rhombohedral GaPt2Si3 (space group R3m, rhombohedral) / r2SCAN meta-GGA / calculated band gap: 0.0 eV
rhombohedral BiO3Rh (space group R3c, rhombohedral) / r2SCAN meta-GGA / shear modulus: 58 GPa / Young's modulus: 155 GPa
triclinic ordered Cs0.5K1.5SnCl4 (space group P1, triclinic) / derived from HSE06, and from the study of self-trapping (r2SCAN+rVV10, with the carrier's self-interaction removed) / calculated band gap less the depth of the self-trapped hole's level: 1.90 eV
Ta3Al2C (space group P4132) / r2SCAN meta-GGA / volume: 15 Å³ per atom
ScAlO3 perovskite (space group Pnma) / PBE0 / calculated band gap: 7.4 eV
hexagonal As2Mg2Sr (space group P6_3/mmc, hexagonal) / r2SCAN meta-GGA / shear modulus: 35 GPa / Young's modulus: 85 GPa
monoclinic Au2Mo4S9 (space group P2_1, monoclinic) / HSE06+D3 / formation energy: -0.7 eV per atom
Sc3Bi2Se (space group Fddd) / r2SCAN meta-GGA / volume: 25 Å³ per atom